Calculated properties

compound	symmetry	case	functional	remark	result
amorphous SiBCN with 8 at.% H (Si$_{28}$B$_{24}$N$_{54}$C$_8$H$_{10}$ model)	-	reaction B-C + CH3OH → B-OCH3 + H-C of one molecule with one B-C bond, at one 1.53 Å bond picked for a low transition state, with the attacked B bonded to 2 N and 1 C, and the leaving C to 2 B and 2 Si at angles of 86°, 113° and 129° to the bond	r²SCAN+rVV10	the glass is a bond-switching model; this glass's gap and easiest reactions may be those of defects	zero-point correction to the energy of the molecule beside the bond before it reacts (relative to the free gas and the empty glass) 0.05 eV; zero-point correction to the transition-state energy (relative to the free gas and the empty glass) -0.07 eV; zero-point correction to the reaction energy (from the free gas and the empty glass) 0.09 eV
intermediate in the aqueous oxidation of the Si-H bond of Si(SiH3)F2-H (a cluster model of silicon) by H2O2 with HCl	-	3 further explicit waters, etchant at 1 mol/L, its parts already together, multistep oxidation; at this point: adduct	ωB97M-V/SMD//B3LYP-D4	-	Si-H Wiberg bond order (bond to the leaving group) 0.84; intrinsic atomic orbital charge on the central Si 1.30 e; intrinsic atomic orbital charge on the leaving H -0.21 e; Si-O Wiberg bond order (new bond) 0.44
bare Pt(111)	-	surface Pt atom (bonded to 9 Pt, and to O of the adsorbate; level with the adsorbate-free surface's top heavy atom) beside intact adsorbed iPrOH, coverage 0.94 per nm²	r²SCAN+rVV10	-	shortest bond length Pt-Pt 2.78 Å; longest bond length Pt-Pt 2.83 Å; bond length Pt-O (to the adsorbate) 2.26 Å
rhodium	Fm-3m, No. 225	H_i-O_i defect pair, 108-site supercell, 4.12 Å apart, sharing no host neighbours, H beside 6 Rh, O beside 4 Rh	r²SCAN	not checked against measurements	binding energy (positive if they attract) 0.008 eV
Langmuir-Hinshelwood step hfac* + NH$_3$* → Hhfac* + NH$_2$* on Ir(100)	-	Hhfac: hexafluoroacetylacetone (enol), hfac: hexafluoroacetylacetonate	harmonic transition-state theory on RPBE//rev-vdW-DF2	a lower minimum lies just before the saddle	log10 of the forward rate constant in s⁻¹ (200 °C, per site at unit coverages) 1.6; log10 of the forward rate constant in s⁻¹ (300 °C, per site at unit coverages) 3.4; log10 of the forward rate constant in s⁻¹ (400 °C, per site at unit coverages) 4.6
aqueous conversion of [La(C6H4O2)(OH)(H2O)4] (pentagonal bipyramidal, singlet, ligand bound by 2 phenolic O) to [La(C6H4O2)(OH)(H2O)4] (capped trigonal prismatic, singlet, ligand bound by 2 phenolic O)	-	ligand, in any protonation state: catecholate	ωB97M-V/SMD//B3LYP-D4 with 12 explicit outer waters and a learned potential's vibrations	not checked against measurements; unsure by about 10 kJ/mol	standard Gibbs energy change at 25 °C 12.0 kJ/mol
deprotonation of [Sb(C$_6$H$_6$O$_7$)(OH)(H$_2$O)] to [Sb(C$_6$H$_4$O$_7$)(H$_2$O)$_2$]⁻ and H⁺ in aqueous solution	-	ligand, in any protonation state: citrate	r²SCAN-D4/SMD//B3LYP-D4 with 12 explicit outer waters	the same calculation in ωB97M-V/SMD missed its lab check; the method's mean absolute error on like measurements is 2.6 log units	pKa at 25 °C 3.9
Q³ α-cristobalite SiO$_2$(101) surface (4.9 SiOH nm⁻²)	-	band of the torsion of OH bonded to B (one mode per cell) at the reacting site before the step B-O-H* + HfCl4 → B-O-HfCl3* + HCl (earlier: BCl3 binds at O-H and loses Cl as HCl, then H2O replaces the grafted group's Cl with OH, releasing HCl (twice)), 1.6 nm² cell	r²SCAN+rVV10	not checked against measurements	infrared intensity (per cell, field normal to the surface) 66 km/mol
bare monoclinic WO3(001)	-	etch step *W + *OH + HF(g) → *W-F + H2O(g) (HF turning OH into H2O; once the site has reacted with 1 HF), 1.08 nm² cell	HSE06-D3(BJ)//r²SCAN+rVV10	not checked against measurements; a better way to the gas may need less; the barrier may be largely the molecule's release from another site	overall barrier (largest rise from any state to a later one, desorption included) 2.02 eV
non-crystalline In–Ga–Zn oxide with [In]:[Ga]:[Zn] = 2:1:3	-	In atom (bonded to 5 O; 3.55 Å from the defect) at an O vacancy holding one H (charge -1; as H on metal; the missing O was bonded to 1 In and 3 Zn; nearest metals Zn at 2.0 Å, Zn at 2.2 Å, In at 2.2 Å, Zn at 2.4 Å and Zn at 3.2 Å)	LAK on r²SCAN geometries	such values missed their lab check, which had only other elements; a learned potential made the glass; it may ionize in a larger cell; metals trap two of the electrons, and in HSE06 such forms are almost never as stable as charge +1	quadrupole coupling C_Q of ¹¹⁵In 139 MHz
Ge(100)-(2×1), with one H on each dimer atom	-	reaction Ge-H* + ZrCl4 → Ge-Cl* + ZrHCl3 (ligand's swap with surface hydrogen), 1.28 nm² cell	transition-state theory on rev-vdW-DF2//r²SCAN+rVV10	not checked against measurements; the products lie above the transition state	log10 of the rate constant of crossing the barrier in s⁻¹ (from the adsorbed state, 300 °C) 2.8; log10 of the rate constant of crossing the barrier in s⁻¹ (from the adsorbed state, 400 °C) 4.2
theta-alumina	C2/m, No. 12	Al vacancy, on the Al site with 4 O neighbours at a mean 1.77 Å, net spin 3 μB at charge 0 and 2 μB at charge -1	r²SCAN	the spin is unsure; such values missed their lab check	effective phonon energy (charge 0, along the 0/-1 configuration coordinate) 46 meV; relaxation energy (charge -1, from the geometry of charge 0) 1.02 eV; Huang Rhys factor (charge -1, from the geometry of charge 0) 15; effective phonon energy (charge -1, along the 0/-1 configuration coordinate) 57 meV; emission width at 0 K (electron capture at charge 0) 0.61 eV
fluorinated w-ZnO(10-10), 11.9 F nm⁻²	-	surface Zn atom (bonded to O and F, and to C of the adsorbate; 0.1 Å below the adsorbate-free surface's top heavy atom) beside reacted InMe3 (split into C2H6In (on F and O) and CH3 (on Zn)), coverage 0.75 per nm²	HSE06 ΔSCF on r²SCAN+rVV10 geometries	its lab check passed, but had no case like this; the surface is metastable, as it has a lower form; its calibration, in a metal, may not carry over; other products may be lower	core-level Zn 2p3/2 binding energy (from the vacuum level of the adsorbate-free surface, calibrated to one measured line) 1028.70 eV
clean NiSi(010) slab (Miller indices referred to the Pnma cell with b shortest)	-	C atom (bonded to 3 H and Si; one of 3 alike) of intact adsorbed SiMe3(OH), coverage 0.89 per nm²	RPBE ΔSCF on r²SCAN+rVV10 geometries	its lab check passed, but had no case like this; the thin slab distorts; the surface is metastable, as it has a lower form; the hole is probably overscreened in this small cell	core-level C 1s binding energy (from the Fermi level, calibrated to one measured line) 284.77 eV
amorphous In-Zn-O with In:Zn = 2:1	-	O atom (bonded to 3 In and 1 Zn; 2.90 Å from the defect) at an O vacancy (charge 0; the missing O was bonded to 3 In; nearest metals In at 1.9 Å, In at 2.0 Å, In at 2.5 Å, Zn at 3.0 Å and Zn at 3.1 Å)	r²SCAN	not checked against measurements; a learned potential made the glass; with the core hole its sign may differ	initial-state O 1s binding-energy shift (relative to its element's mean in the defect-free film) 0.71 eV; initial-state O 1s binding-energy shift (relative to the same atom without the defect) 0.10 eV
wurtzite aluminum nitride	-	complex of a Ga substitutional on Al and a S substitutional on N, charge 0, spin 1/2, about Cs symmetry	PBEsol on HSE06 geometries	-	net spin on all the Al atoms 0.31 electrons; net spin on all the Ga atoms 0.24 electrons; net spin on all the N atoms 0.45 electrons; net spin on all the S atoms 0.00 electrons
Ga$_2$O$_3$ with an amorphous structure	-	Ga atom (bonded to 4 O at 1.84 to 1.91 Å), defect-free, quenched sample 7	r²SCAN with semicore states	such values missed their lab check; a learned potential made the glass	quadrupole coupling C_Q of ⁷¹Ga 19.6 MHz
clean m-ZrO$_2$(001)	-	surface Zr atom (bonded to 4 O, and to Cl of the adsorbate; 0.9 Å below the adsorbate-free surface's top heavy atom) beside reacted SiMe3Cl (split into C3H9Si (on O) and Cl (on Zr)), coverage 0.93 per nm²	PBEsol ΔSCF on r²SCAN+rVV10 geometries	its lab check passed, but had no case like this; the surface is metastable, as it has a lower form; its calibration, in a metal, may not carry over; other products may be lower; less sure for a transition metal in a compound	core-level Zr 3d5/2 binding energy (from the vacuum level of the adsorbate-free surface, calibrated to one measured line) 186.87 eV
monoclinic HfO2	P21/c	La on Hf's site next to W on Hf's site, charge -1, spin 1, about C1 symmetry, nucleus: La with 7 O at 2.24 to 2.45 Å, part of the defect, 3.36 Å from the atom with the most spin	r²SCAN on HSE06 geometries	-	net spin on the atom (in its Voronoi cell) 0.004 electrons
Mo3Al	Pm-3n	free-standing 0.97 nm diameter [100] nanowire, 24 atoms per repeat, as Al6Mo18	r²SCAN	this method missed its lab check on elements' work functions; magnetic here, unlike the bulk, perhaps spuriously	work function 4.21 eV
amorphous-phase TiSi$_2$O$_6$	-	one H2O molecule	rev-vdW-DF2 on r²SCAN+rVV10 geometries	not checked against measurements; a learned potential made the glass	solution energy at the lowest site (from the free gas, negative if bound, median over 5 cells) -0.95 eV
trigonal Te	P3121	interstitial Ru	DD-RSH-CAM	an unsure finite-size correction; a lower state may be missing; a charge may not be stable; this method missed its lab check on levels	zero phonon line (electron capture at charge +1) 0.23 eV
non-crystalline In–Ga–Zn oxide with [In]:[Ga]:[Zn] = 1:3:2	-	H atom (neighbours Zn at 1.62 Å (which has 3 O), Ga at 1.84 Å (3 O); nearest O at 2.48 and 2.67 Å) at an O vacancy holding one H (charge -1; as H on metal; the missing O was bonded to 2 Ga and 1 Zn; nearest metals Ga at 1.5 Å, Ga at 1.7 Å, Zn at 2.3 Å, Ga at 3.2 Å and Ga at 3.3 Å)	HSE06 on r²SCAN geometries	such values missed their lab check, which had only other elements; a learned potential made the glass; metals trap two of the electrons, and in HSE06 such forms are almost never as stable as charge +1	quadrupole coupling C_Q of ²H 0.072 MHz; field-gradient asymmetry η 0.23
bilayer of H-WSeTe (Te-W-Se from the bottom) on H-WSeTe (Se-W-Te from the bottom) with its upper layer shifted 5/12 of the cell's long diagonal from AbA AcA stacking	-	sites lettered from the bottom, anions in capitals, AbA BaB is at 1/3	r²SCAN+rVV10	not checked against measurements	energy relative to AbA BaB stacking 15.32 meV per unit cell; interlayer spacing between the facing atomic planes 3.680 Å
1L MgCl$_2$ sliding on 1L ZrS$_2$ in parallel orientation from AbC-AbC to AbC-BcA stacking	-	sites lettered from the bottom, anions in capitals, strained to a common lattice	rev-vdW-DF2	not checked against measurements	lattice constant 3.650 Å; change in the electrostatic potential step (vacuum above minus below) -40.8 mV; switchable 2D polarization (half the magnitude of the change in the vertical dipole per area) 0.181 pC/m; peak interlayer shear stress (out of AbC AbC stacking) 298 MPa
third intermediate in the aqueous cleavage of the Ge-O bond of Ge(OH)3-OSiH3 (a cluster model of SiGe's oxide) by water	-	4 further explicit waters, in pure water, associative path; at this point: adduct	B3LYP-D4/C-PCM	-	Ge-O distance (bond to the leaving group) 2.106 Å
gas-phase dissociative electron attachment e⁻ + YH(NMe2)2 → Y(NMe2)2⁻ + H	-	-	PBE0-D3(BJ)//ωB97X-D3(BJ)	not checked against measurements	thermochemical threshold energy at 0 K 2.29 eV
isolated Bi adatom at a close-packed step edge of V(110)	-	-	RPBE	the same calculation in r2SCAN+rVV10 missed its lab check on metal adatoms; the adatom is metastable, as it's lower once it enters or rearranges the surface; the program warned about an electronic state	adsorption energy at the step's foot, from the free atom (negative if bound) -4.103 eV
dissociation of adsorbed CHCHCHCHCHC into adsorbed CHCCHCHCHC and H on the Al/Ru-terminated RuAl(110) surface	-	-	harmonic transition-state theory on optB88-vdW//rev-vdW-DF2	the same calculation in rev-vdW-DF2 missed its lab check on barriers	log10 of the forward rate constant in s⁻¹ (200 °C) 9.0; log10 of the forward rate constant in s⁻¹ (300 °C) 9.9; log10 of the forward rate constant in s⁻¹ (400 °C) 10.5; log10 of the backward rate constant in s⁻¹ (300 °C, per site at unit coverages) 2.7
fluorinated anatase TiO$_2$(101) (5.2 terminal F nm⁻², 5.2 bridging F nm⁻²)	-	etch step *TiF + HCl(g) → *TiF-Cl + H (on 1 O), where Cl is shared with Ti (HCl splitting its H-Cl bond), at a site with one Ti that starts bonded to O at 1.86, O at 1.93, O at 1.93, O at 1.96, O at 2.00 and F at 1.98 Å, 1.16 nm² cell	r²SCAN+rVV10	-	length of the new Ti-Cl bond in the product 2.75 Å
AlGa$_3$P$_4$	P-43m, No. 215	C substitutional on P, an ordered alloy	HSE06 + a hydrogenic model with r²SCAN's band mass	not checked against measurements	transition level above valence band (0/-1) 0.08 eV; transition level below conduction band (0/-1) 2.21 eV
Ni3Al	Pm-3m	interstitial He, most stable site, He next to 6 Ni	r²SCAN	run without spin, though r2SCAN would give the crystal moments; rough, from a coarse k-mesh	relaxation volume 7.4 Å³